Simulation summary

Formula & Space group & Theory & Frequency of the most intense Raman mode [1/cm] & Area percentage of the strongest Raman peak & Scattering efficiency per unit path length and solid angle of the strongest Raman peak [×10⁻⁹ per cm per sr] & Combined scattering efficiency of all Raman-active modes [×10⁻⁹ per cm per sr] & Isotropic average of the electronic dielectric tensor \\
\hline
Cs3BiO3 & P2_13 & r2SCAN+rVV10 and r2SCAN & 512 & 32 & 200 & 620 & 3.38 \\
MgHg2CdS4 & I-42m & r2SCAN+rVV10 and r2SCAN & 55 & 36 & 630 & 1700 & 6.24 \\
AgBiSCl2 & Cmcm & r2SCAN & 283 & 45 & 2600 & 5700 & 6.29 \\
BaPdTeO6 & P312 & r2SCAN & 584 & 42 & 990 & 2400 & 4.42 \\
CuBSeS & I2_12_12_1 & r2SCAN & 597 & 23 & 830 & 3600 & 8.35 \\
BaP3 & C2/m & r2SCAN+rVV10 and r2SCAN & 422 & 48 & 7900 & 16000 & 8.84 \\
Ba3GaN3 & P63/m & r2SCAN & 111 & 43 & 4900 & 11000 & 6.81 \\
Ca4GeN4 & P2_1/c & r2SCAN & 110 & 9 & 130 & 1400 & 5.47 \\